Simulation summary

| formula | symmetry | case | method | remark | result |
|---|---|---|---|---|---|
| Ga–Sb bond cleavage in GaCl2(H2O)-SbH2 (a cluster model of GaSb) by HBr in aqueous solution | - | with 3 extra waters treated explicitly, 1 mol L⁻¹ preassembled etchant, metal first coordinates the incoming group | ωB97M-V/C-PCM//B3LYP-D4 | this method missed its lab check; includes the metal's uptake of water; the metal may hold too few waters | Gibbs free energy of the first transition state (Ga-Br bond formation and Ga-O bond cleavage) relative to the separated reactants at 25 °C 29.5 kJ mol⁻¹; free energy of intermediate 1 (bond not yet cleaved, new ligand other than water bound to the metal) at 25 °C with respect to the separated reactants -2.0 kJ mol⁻¹; ΔG of TS2 vs. separated reactants (H transfer, 25 °C) 76.0 kJ mol⁻¹; G(INT2) − G(separated reactants) at 25 °C (bond intact, new non-aqua ligand on the metal) 61.9 kJ mol⁻¹; free energy of the third transition state (Ga-Sb bond breaking) with respect to the isolated reactants at 25 °C 54.1 kJ mol⁻¹; Gibbs free energy of the product complex relative to the separated reactants at 25 °C -14.1 kJ mol⁻¹ |
| amorphous In-Ga-Zn oxide (In:Ga:Zn = 1:3:6) | - | Zn atom (bonded to 5 O; to 4 O without the defect; 2.46 Å from the defect) at interstitial H (charge +1; as a hydroxyl; nearest metals Zn at 2.5 Å, Zn at 2.5 Å, Zn at 2.5 Å, In at 2.6 Å and Zn at 3.1 Å) | r2SCAN | not checked against measurements; a learned potential made the glass; without the cell's charged background, about 0.2 eV higher per unit of positive charge; with the core hole its sign may differ | Zn 1s XPS binding energy shift (initial-state approximation) referenced to the mean of all Zn sites in the defect-free film 0.23 eV; initial-state ΔBE(Zn 1s) vs. the same atom without the defect 0.17 eV |
| HfCl4 adsorbed on bare monoclinic HfO2(-111) | - | coverage 0.76 per nm², intact | r2SCAN+rVV10 | not checked against measurements; partly dissociated, with a bond stretched by over 18% | adsorption energy (negative if bound) -3.48 eV |
| isolated system of one neutral nickel atom and one neutral tungsten atom | - | energies in the center-of-mass system, collision at zero impact parameter, lowest state found | scalar-relativistic LDA | not checked against measurements; lacks spin-orbit coupling, which matters here | turning-point distance for a collision energy of 1 eV 1.611 Å; turning-point distance for a collision energy of 3 eV 1.555 Å; turning-point distance for a collision energy of 10 eV 1.433 Å; turning-point distance for a collision energy of 30 eV 1.267 Å; turning-point distance for a collision energy of 100 eV 1.052 Å |
| single adatom of Ru on W(110) with one quarter of its top-layer sites taken by Cu | - | - | r2SCAN+rVV10 | not checked against measurements; the added element's arrangement is assumed | minimum activation energy for surface diffusion by hopping 1.234 eV; energy barrier for the exchange mechanism with a surface atom 1.191 eV |
| aqueous-phase Si–O bond scission by HF + H3O⁺ in the SiO2 model cluster Si(OH)3-OSiF3 | - | 3 additional explicit water molecules, 1 M preassociated etchant, associative pathway | ωB97M-V/SMD//B3LYP-D4 | this method missed its lab check | ΔG of the reactant complex vs. separated reactants (25 °C) 27.4 kJ mol⁻¹; Gibbs free energy difference ΔG at 25 °C of transition state 1 (Si-F formation accompanied by H transfer) with respect to the sum of the isolated reactants 46.9 kJ mol⁻¹; relative Gibbs energy of the intermediate adduct (25 °C, separated reactants taken as zero) 20.6 kJ mol⁻¹; Gibbs free energy of TS2 (Si–O bond cleavage with H transfer) relative to the separated reactants at 25 °C 35.4 kJ mol⁻¹; Gibbs free energy of the product complex relative to the separated reactants at 25 °C 13.1 kJ mol⁻¹ |
| cyclo[C(CHC)CHCHCHCH]_ad + O_ad → cyclo[C(CHC)CCHCHCH]_ad + OH_ad on the (0001) surface of Ru | - | - | RPBE//rev-vdW-DF2 | - | Ea relative to separately adsorbed reactants 1.86 eV |
| In-Ga-Zn oxide (amorphous, 1:2:1 metal atomic ratio) | - | Ga atom (bonded to 5 O; 3.52 Å from the defect) at interstitial H (charge +1; as a hydroxyl; nearest metals Ga at 2.5 Å, Ga at 2.5 Å, In at 2.6 Å, Ga at 2.9 Å and Ga at 3.3 Å) | r2SCAN | such values missed their lab check; a learned potential made the glass; the sign means little, as η is near 1 | ⁷¹Ga quadrupole coupling C_Q (eQV_zz/h) -9.9 MHz; quadrupole asymmetry parameter η 0.93 |
| Si substitutional at the Se site of freestanding single-layer 1T-PtSe2 | - | - | rev-vdW-DF2 | - | lowest-energy charge state for a mid-gap Fermi level 0.00 e |
| bare TiN(100) versus amorphous SiO2 with 4.1 OH per nm² | - | initial uptake of WF6 after the inhibitor butanethiol (100 Pa; a layer with a one-molecule gap in each cell wherever it stays), precursor at 10 Pa | transition-state theory on optB88-vdW//r2SCAN+rVV10 (no better than guessing on published processes) | r2SCAN+rVV10 missed its lab check on sticking probabilities; first steps on ideal surfaces, not a film's selectivity; one patch of a glass that a learned potential made; the limits are for a further step that takes 1 s or no time; the slab has a lower form; this approach missed its lab check on selectivity; uptake on TiN(100) is rough | lower bound of log10 of the TiN(100)-to-SiO2 uptake-rate ratio at 250 °C 2.7; lower bound of log10 of the TiN(100)-to-SiO2 uptake-rate ratio at 400 °C -0.8; lower bound of log10 of the TiN(100)-to-SiO2 uptake-rate ratio at 550 °C -3.0; upper limit of log10 of the uptake rate on TiN(100) over that on SiO2 at 250 °C 5.8; upper limit of log10 of the uptake rate on TiN(100) over that on SiO2 at 400 °C 4.9; upper limit of log10 of the uptake rate on TiN(100) over that on SiO2 at 550 °C 4.3 |
| amorphous In-Zn mixed oxide with a molar In-to-Zn ratio of 5:1 | - | In atom (bonded to 5 O; 3.24 Å from the defect) at an O vacancy (charge +2; the missing O was bonded to 2 In and 1 Zn; nearest metals In at 1.9 Å, Zn at 2.0 Å, In at 2.2 Å, In at 3.0 Å and In at 3.2 Å) | r2SCAN | not checked against measurements; a learned potential made the glass; the structure isn't a minimum in HSE06; without the cell's charged background, about 0.2 eV higher per unit of positive charge; with the core hole its sign may differ | In 1s XPS binding energy shift (initial-state approximation) referenced to the mean of all In sites in the defect-free film 0.02 eV; initial-state ΔBE(In 1s) vs. the same atom without the defect -0.04 eV |
| a 4-atom Ir cluster on monolayer h-BN | - | lowest form found, unreacted with the surface | HSE06+D3(BJ)//r2SCAN+rVV10 | the same calculation in r2SCAN+rVV10 missed its lab check | −E_form per atom of the adsorbed cluster, relative to isolated adatoms (positive = stable) 2.56 eV; binding energy per atom relative to free atoms (positive = bound) 3.34 eV; E_2 + E_2 − EN (adsorbed clusters, N the total number of atoms) 4.08 eV |
| hydroxylated α-Al2O3 (0001) facet with bridge-bonded OH at a surface concentration of 15.3/nm² | - | Cl atom (bonded to Si; accepting an H bond from O; one of 2 alike) of intact adsorbed SiCl2, areal coverage of 0.73 per square nanometer | r2SCAN ΔSCF on r2SCAN+rVV10 geometries | its lab check passed, but had no case like this | Cl 2p3/2 core-level binding energy (CLBE, from the surface's pre-adsorption vacuum level, aligned to one measured peak) 203.19 eV |
| wurtzite gallium nitride | #186 | Ge on the N site (Ge_N), charge +1, spin 1, about C3v symmetry, nucleus: Ga with 3 N at 1.90 to 1.92 Å and 1 Ge at 2.35 Å, 2.35 Å from the atom with the most spin, mean of 3 alike | PBEsol on HSE06 geometries | the isotropic part lacks core polarization | gallium-69 contact hyperfine constant 34.9 MHz; Ga-69 dipolar hyperfine constant A_dip (A∥ = A_iso + 2A_dip) 24.3 MHz |
| Mo(110), with half a layer of O in threefold hollows (2×1) | - | surface Mo atom (bonded to 2 O and 10 Mo, and to Ge of the adsorbate; 1.1 Å below the adsorbate-free surface's top heavy atom) beside reacted GeH4 (split into GeH3 (on Mo) and H (on Mo)), coverage 0.89 per nm² | PBEsol ΔSCF on r2SCAN+rVV10 geometries | its lab check passed, but had no case like this; other products may be lower | Mo 3d5/2 binding energy (referenced to the Fermi level, calibrated to one measured line) 228.18 eV; molybdenum 3d5/2 core-electron binding energy shift (ΔCEBE) from the same level in the substrate 0.29 eV |
| B2 ScRu | Pm-3m | r2SCAN structure | LAK | - | ρ₀λ figure of merit in the constant-mean-free-path approximation 6.72 ×10⁻¹⁶ Ω m² |
| NiAl | Pm-3m | interstitial H | r2SCAN | - | relaxation volume in a 216-site supercell 3.4 Å³; minimum interatomic distance between the defect atom and Ni 1.57 Å; Q_Bader(H), defect atom -0.65 e |
| Si(100)-(2×1), with one OH and one H on each dimer, and every OH on the same side of the row | - | surface O atom (bonded to H and Si, and to Al of the adsorbate; donating an H bond to O; 0.1 Å below the adsorbate-free surface's top heavy atom) beside intact adsorbed AlCl3, coverage 0.85 per nm² | HSE06 ΔSCF on r2SCAN+rVV10 geometries | its lab check passed, but had no case like this | O 1s core-level binding energy (CLBE, from the surface's pre-adsorption vacuum level, aligned to one measured peak) 537.79 eV |
| CF2 adsorbate on a hydroxylated monoclinic ZrO2(-111) surface with a bridging OH coverage of 4.5 per nm² | - | 0.75 intact molecules per nm² | rev-vdW-DF2//r2SCAN+rVV10 | not checked against measurements; at best metastable, as a reacted form is lower in r2SCAN+rVV10 | adsorption energy (negative if bound) -1.52 eV |
| the reaction Mo(C6H6)2* → Mo(cyclo[CCHCHCHCHCH])(C6H6)* + H* on Si-terminated tetragonal MoSi2(112) | - | - | r2SCAN+rVV10//rev-vdW-DF2 | this method puts whole depositions too far uphill | reaction energy with each species adsorbed separately -2.23 eV |
| Cu2O(100) with bridging OH at an areal density of 5.6/nm², standing in for copper's native oxide | - | reaction Ru(acac)2(CO)2 → Ru(acac)2(CO)* + CO (Ru(acac)2(CO)2 = bis(acetylacetonato)dicarbonylruthenium), 1.43 nm² periodic slab, gas held at 10 Pa | transition-state theory on rev-vdW-DF2//r2SCAN+rVV10 | this method missed its lab check on sticking probabilities; with estimated vibrations | log10 of the forward rate constant from the adsorbed state (s⁻¹) at 250 °C -4.0 |
| AlP | F-43m | Sc on Al's site at the intrinsic stacking fault on (111), charge 0 | PBEsol on rescaled r2SCAN geometries (VASP) | not checked against measurements | E_seg at the site nearest the fault plane, negative for binding -0.071 eV |
| B3 aluminum arsenide | - | O on the As site (O_As), q = +1 | r2SCAN | such values missed their lab check | initial-state As 3d core-level binding-energy shift relative to the perfect crystal, averaged over 3 atoms 3.5 Å from the defect center 0.23 eV; initial-state As 3d core-level binding-energy shift relative to the perfect crystal, averaged over 6 atoms 3.9 Å from the defect center 0.36 eV; initial-state As 3d core-level binding-energy shift relative to the perfect crystal, averaged over 3 atoms 4.6 Å from the defect center 0.52 eV |
| near-interfacial H_i defect in an a-Al2O3/a-InGa3Zn2O8 stack | - | z = 1.5 Å into a-InGa3Zn2O8 (z = 0 at interface 2), nearest bonded atoms 1 O at q = +1, 1 Al and 1 Zn at q = -1 | HSE06 | one site in one model; one charge is only metastable; the glass itself may hold the carrier; this method missed its lab check | thermodynamic transition level ε(+1/-1) relative to the valence band maximum of amorphous InGa3Zn2O8 3.72 eV; (+1/-1) charge transition level below the CBM of amorphous InGa3Zn2O8 -0.86 eV; thermodynamic transition level ε(+1/-1) relative to the valence band maximum of amorphous Al2O3 3.34 eV; (+1/-1) charge transition level below the CBM of amorphous Al2O3 2.10 eV |